DFT results

DD-PBE0 on HSE06 geometries run on aluminium nitride, substitutional Ag on the Al site, charge +1, spin 3/2, about C3v symmetry, nucleus: Al with 4 N at 1.87 to 1.90 Å, 3.13 Å from the atom with the most spin, mean of 3 alike (remark: the isotropic part lacks core polarization) finished: ²⁷Al isotropic hyperfine coupling constant = -4.73 MHz, ²⁷Al anisotropic hyperfine constant b (A∥ = a + 2b) = 0.43 MHz
hybrid DFT (HSE06) run on sapphire (aluminum(III) oxide), substitutional Hf on the Al site complexed with substitutional Si on the Al site, charge -1, spin 1/2, about C3 symmetry, nucleus: Al with 6 O at 1.84 to 1.99 Å, 3.23 Å from the atom with the most spin, mean of 3 alike (remark: this charge is never the stable one; the isotropic part lacks core polarization) finished: ²⁷Al isotropic hyperfine coupling constant = -3.81 MHz, ²⁷Al anisotropic hyperfine constant b (A∥ = a + 2b) = 0.54 MHz